First-principles data

Q: What does ωB97M-V//ωB97X-D3(BJ) give for an intermediate of the gas-phase ligand exchange Ru(EtCp)2 + AlH3 → RuH(EtCp) + AlH2(EtCp) (singlet spin state, old bonds retained alongside the new) (remark: not checked against measurements)?
A: The 298 K enthalpy referenced to the isolated reactants is -20.0 kJ/mol.

Task: estimate the ωB97M-V/C-PCM//B3LYP-D4 result for the aqueous cleavage of the Si-O bond of Si(OH)2-O in the ring Si(OH)2O(SiH2O)3 (a cluster model of SiO2) by acid hydrolysis with H3O⁺ (microsolvated by 3 extra waters, 1 mol/L etchant, associative route) (remark: this method missed its lab check; probably too high, as the hydronium must stay beside the bond).
Answer: Δ‡G at 25 °C (greatest increase from the reactants or any preceding local minimum) 97.5 kJ/mol and per-bond log10 TST rate (rate in s⁻¹) for 1 M etchant at T = 25 °C -4.3

Q: What does LAK + Landauer transport give for the Σ21 (4-21)[11-2] symmetric tilt grain boundary in CsCl-type RuAl (remark: the same calculation in r2SCAN missed its lab check on pure metals' clean boundaries)?
A: The specific resistance (resistance × area) is 1.41 fΩ m², the mean electron reflectance is 65.4 % and the G/A (Landauer) is 0.4641 ×10¹⁵ S/m².

Task: estimate the PBEsol (partly with r2SCAN force constants) + T-matrix and Boltzmann transport result for N-site As in β-silicon nitride (1×10²⁰ cm⁻³ neutral defects, As relaxed away from the ideal 6h N position) (remark: the same calculation in r2SCAN missed its lab check; may not be converged in the phonon mesh; this method makes the pure crystal's conductivity far too high).
Answer: κL (⊥ c, 300 K) 47.8 W/(m K) and phonon thermal conductivity parallel to the c-axis at T = 300 K 85.2 W/(m K)

Task: estimate the LAK on r2SCAN geometries result for the 90° basal-plane Shockley partial in indium nitride (P6_3mc) (Burgers vector 1/3⟨1-100⟩, line along ⟨11-20⟩, glide plane (0001), core structure: glide set, with the double-period reconstruction, dipole array with cores 17 Å apart) (remark: not checked against measurements; the cell has little or no gap, so it may not be converged).
Answer: average line energy of the In- and N-terminated dislocation cores, sum of core, elastic strain and fault terms 0.932 eV/Å

Task: estimate the optB88-vdW//rev-vdW-DF2 result for the reaction TiBr* + H* → Ti* + HBr* on Al-terminated Al3Ti(110) (remark: the same calculation in rev-vdW-DF2 missed its lab check; the program warned about an electronic state; a lower minimum lies just before the saddle; the saddle is mainly another motion than the bond's breaking).
Answer: barrier height from the separately adsorbed reactants 2.48 eV

Q: What does RPBE on r2SCAN geometries give for Rh-for-Ta substitution in amorphous Ta36Si14N50 (averaged over the different sites) (remark: not checked against measurements; a learned potential made the glass; only 1 site gave a value)?
A: The site-substitution energy against elemental bulk Rh and Ta is 1.07 eV.

Task: estimate the r2SCAN + a Boltzmann size-effect model result for ZrNi2Si2 (I4/mmm) ((001) top surface, current in that plane and perpendicular to [100], single crystal with fully diffuse surfaces) (remark: not checked against measurements; its bulk resistivity comes from a calculation that missed its lab check).
Answer: thin-film resistivity at 295 K and 5 nm thickness 28.2 μΩ-cm, thin-film resistivity at 295 K and 10 nm thickness 22.6 μΩ-cm and thin-film resistivity at 295 K and 20 nm thickness 19.2 μΩ-cm

Task: estimate the r2SCAN on HSE06 geometries result for a missing B atom in hexagonal boron nitride (at the measured lattice, charge -2, spin 1/2, about Cs symmetry, nucleus: B with 3 N at 1.43 to 1.45 Å, 3.78 Å from the atom with the most spin, mean of 2 alike).
Answer: ¹¹B quadrupolar coupling constant CQ 3.72 MHz and integrated spin magnetization in the atom's Voronoi volume 0.002 electrons

Q: What does rev-vdW-DF2//r2SCAN+rVV10 give for atomic S adsorbed on a free monolayer of MoS2 (coverage 0.72 per nm²) (remark: not checked against measurements)?
A: The adsorption energy E_ads (negative = exothermic) is -2.11 eV.

Task: estimate the r2SCAN + Boltzmann transport with a constant relaxation time result for Li2La2Ge3 (Cmcm) (r2SCAN structure, axes a < c < b) (remark: this method missed its lab check on Hall coefficients for a constant mean free path; a component's sign depends on the scattering that is assumed; so anisotropic that a polycrystal's value can lie far from the mean).
Answer: ordinary Hall coefficient R0 at 295 K in a weak field parallel to a (negative for electron-like carriers) 0.970 ×10⁻¹⁰ m³/C, ordinary RH (B ∥ b, B → 0, 295 K) 26.2 ×10⁻¹⁰ m³/C, ordinary Hall coefficient R0 in the low-field limit (T = 295 K, H ∥ c, negative for electrons) 61.9 ×10⁻¹⁰ m³/C and 295 K ordinary Hall coeff. (low field, avg. over directions, − for electrons, + for holes) 29.7 ×10⁻¹⁰ m³/C

Q: What does PBEsol ΔSCF on r2SCAN geometries give for a complex of O-site F and O-site F in alpha-alumina (charge 0, atom: O with 4 Al at 1.79 to 2.06 Å, 3.1 Å from the defect) (remark: such values missed their lab check)?
A: The O 1s core-electron binding energy shift (ΔCEBE) relative to the pristine lattice is -0.96 eV.

Task: estimate the RPBE//r2SCAN+rVV10 result for the etch step *OH + *OH → *O + H2O(g) (H2O forming from OH and a neighbouring OH; once the site has reacted with 2 HBr) on clean (-111) facet of m-ZrO2 (in-plane supercell area: 1.33 nm2) (remark: not checked against measurements; the initial surface may have a lower form).
Answer: energy of reaction with the products at infinite separation 1.85 eV and ΔE_rxn (to adsorbed products) 0.82 eV

Q: What does r2SCAN+rVV10 give for Sn_5/W2N(001), tetragonal β-Mo2N prototype, unterminated (not reacted with the substrate) (remark: this method missed its lab check; the slab's magnetism may be an artefact; the surface is metastable, as it has a lower form; the flat form isn't level)?
A: The energy of the heaped or upright form less the flat-lying form is 1.17 eV.

Task: estimate the r2SCAN with spin–orbit coupling result for calcium nickel germanide (Ca2Ni3Ge2) (Pmma) (structure optimized with r2SCAN, axes chosen so that a > c > b).
Answer: ρλ along the a axis at constant λ 18.4 ×10⁻¹⁶ Ω m², resistivity–mean free path product for transport along b, constant-λ approximation 12.5 ×10⁻¹⁶ Ω m², (ρ₀λ)_c, constant mean free path 75.3 ×10⁻¹⁶ Ω m² and ρλ product (constant mean free path, from the direction-averaged conductivity) 20.3 ×10⁻¹⁶ Ω m²

Task: estimate the optB88-vdW//rev-vdW-DF2 result for the loss of one O atom from adsorbed NCCHO to the Cu(111) surface, leaving CHCN* and O* (remark: the same calculation in rev-vdW-DF2 missed its lab check).
Answer: activation barrier relative to the adsorbed reactant 1.18 eV and ETS relative to the gas-phase reactant 0.49 eV